r2SCAN+rVV10 run on Sc2AlN3 (C2/m), +1.5% [010]/[100] shear strain finished: total energy per atom referenced to zero strain = 1.055 meV/atom, tangential stress = 2.177 GPa
PBEsol run on AgAlS2 (P3m1), (11-20) plane strained biaxially by -2.4% finished: total energy per atom referenced to zero strain = 11.66 meV/atom, mean biaxial stress (tension positive) = -4.321 GPa
r2SCAN run on Cd4Zn2Se2Te3S (P1), (100)-plane biaxial strain: +2%, cell clamped out of plane finished: total energy per atom referenced to zero strain = 8.070 meV/atom, mean biaxial stress (tension positive) = 2.131 GPa
SevenNet-0 (machine-learned potential) run on SrCu2SiS4 (I-42m), +3.6% biaxial strain in the (001) plane finished: total energy per atom referenced to zero strain = 11.22 meV/atom, mean biaxial stress (tension positive) = 2.661 GPa
r2SCAN run on wolframite-type ScTaO4 (P2/c), +1.5% biaxial strain in the (010) plane finished: total energy per atom referenced to zero strain = 5.476 meV/atom, mean biaxial stress (tension positive) = 4.988 GPa
PET-OMat-S (machine-learned potential) run on In4Sn (C2/m), -1.5% biaxial strain in the (001) plane finished: total energy per atom referenced to zero strain = 1.912 meV/atom, mean biaxial stress (tension positive) = -0.760 GPa
PET-MAD-S 1.6 (machine-learned potential) run on ordered GaP0.5Sb0.5 (R3m), uniaxially strained by +1.2% along [0001] finished: total energy per atom referenced to zero strain = 1.267 meV/atom, σ (uniaxial, tension positive) = 1.380 GPa
r2SCAN run on Pb2SnSe2Te (P-3m1), (10-10)-plane biaxial strain: +4.5%, cell clamped out of plane finished: total energy per atom referenced to zero strain = 38.98 meV/atom, mean biaxial stress (tension positive) = 4.105 GPa
PBEsol run on BaCdOPo (P6_3mc), (10-10) plane strained biaxially by +1.5% finished: total energy per atom referenced to zero strain = 2.237 meV/atom, mean biaxial stress (tension positive) = 0.831 GPa
PET-MAD-S 1.6 (machine-learned potential) run on Pt (Fm-3m), +3% uniaxial strain along [111], other dimensions held finished: total energy per atom referenced to zero strain = 10.53 meV/atom, σ (uniaxial, tension positive) = 6.991 GPa
rev-vdW-DF2 run on Hf2GeN (P63/mmc), +1.2% biaxial strain in the (0001) plane (remark: doubtful) finished: total energy per atom referenced to zero strain = 2.609 meV/atom
rigid-ion Morse (force field) run on ScZnAlO4 (R3m), uniaxially strained by +2.4% along [0001] finished: total energy per atom referenced to zero strain = 3.574 meV/atom, σ (uniaxial, tension positive) = 4.551 GPa
r2SCAN+D3(BJ) run on RbKLi2Se2 (P4mm), -1.5% biaxial strain in the (110) plane finished: total energy per atom referenced to zero strain = 2.297 meV/atom, mean biaxial stress (tension positive) = -1.026 GPa
r2SCAN+rVV10 run on HfMo2O8 (P-3m1), (0001) plane strained biaxially by -2.4% finished: total energy per atom referenced to zero strain = 5.039 meV/atom, mean biaxial stress (tension positive) = -2.602 GPa
PBEsol run on SrAlGaB2O7 (R3), (0001) plane strained biaxially by -1.5% finished: total energy per atom referenced to zero strain = 3.469 meV/atom, mean biaxial stress (tension positive) = -2.598 GPa
rVV10 run on alpha-GeS, uniaxially strained by -1.6% along [001] finished: total energy per atom referenced to zero strain = 0.402 meV/atom, σ (uniaxial, tension positive) = -0.368 GPa
PET-MAD-S 1.6+D3(BJ) (machine-learned potential) run on Ga2AlN3 (P3m1), uniaxially strained by +2% along [0001] finished: total energy per atom referenced to zero strain = 5.320 meV/atom, σ (uniaxial, tension positive) = 7.828 GPa
LDA run on Ba2ZnF6 (P-3m1), +1.5% uniaxial deformation along [0001], cell otherwise fixed finished: total energy per atom referenced to zero strain = 1.510 meV/atom, σ (uniaxial, tension positive) = 2.354 GPa
PBEsol run on Cu2ZnGeTe4 (I-4), -1.5% biaxial strain in the (001) plane, other dimensions held finished: total energy per atom referenced to zero strain = 4.778 meV/atom, mean biaxial stress (tension positive) = -1.994 GPa
PBEsol run on Sn2Ge5Si (P3m1), +3% uniaxial strain along [0001], other dimensions held finished: total energy per atom referenced to zero strain = 9.074 meV/atom, σ (uniaxial, tension positive) = 3.619 GPa
PET-OMat-S (machine-learned potential) run on Ca2Rh3Ni (R-3m), +2% uniaxial deformation along [1-100], cell otherwise fixed finished: total energy per atom referenced to zero strain = 4.066 meV/atom, σ (uniaxial, tension positive) = 3.691 GPa
GAM run on chalcopyrite AgInSe2 (I-42d), -1.5% uniaxial strain along [110] finished: total energy per atom referenced to zero strain = 0.867 meV/atom, σ (uniaxial, tension positive) = -0.557 GPa
r2SCAN run on NbAsP (C2/m), +1.2% [001]/[010] shear strain finished: total energy per atom referenced to zero strain = 0.819 meV/atom, tangential stress = 1.272 GPa
r2SCAN run on chalcopyrite CuBS2, (110)-plane biaxial strain: +3%, cell clamped out of plane finished: total energy per atom referenced to zero strain = 21.97 meV/atom, mean biaxial stress (tension positive) = 7.786 GPa